Simulation summary

Q: What does r²SCAN ΔSCF on r²SCAN+rVV10 geometries give for a Si atom (in a molecule with no bond to the surface; bonded to 3 H and N) of intact adsorbed SiH3(NiPr2) on a-SiO2 (4.1 OH/nm²) (0.69 nm⁻² coverage) (remark: not checked against measurements; one small patch, and a learned potential made the glass; the surface is metastable, as it has a lower form; at best metastable, as a reacted form is lower)?
A: The chemical shift of the silicon 2p3/2 binding energy relative to silicon bound to 3 H and N in SiH3(NiPr2) vapour is 0.40 eV, the initial-state part of the Si 2p3/2 shift (relative to Si bonded to 3 H and N in gaseous SiH3(NiPr2)) is 1.00 eV and the final-state (screening) part of the Si 2p3/2 shift (relative to Si bonded to 3 H and N in gaseous SiH3(NiPr2)) is -0.60 eV.

Q: What does r²SCAN give for an O atom (bonded to 1 In and 2 Ga; 3.89 Å from the defect) at an O vacancy holding one H (charge -1; as H on metal; the missing O was bonded to 1 In, 1 Ga and 2 Zn; nearest metals Ga at 1.9 Å, Zn at 2.0 Å, In at 2.2 Å, Zn at 2.7 Å and Ga at 3.5 Å) in low-density a-InGaZnO4 model with ρ = 5.53 g·cm⁻³ (remark: not checked against measurements; a learned potential made the glass; it may ionize in a larger cell; metals trap two of the electrons, and in HSE06 such forms are almost never as stable as charge +1; without the cell's charged background, about 0.2 eV higher per unit of positive charge; with the core hole its sign may differ)?
A: The initial-state O 1s binding energy relative to the average for oxygen in the defect-free film is 0.38 eV and the initial-state ΔBE(O 1s) vs. the same atom without the defect is 0.07 eV.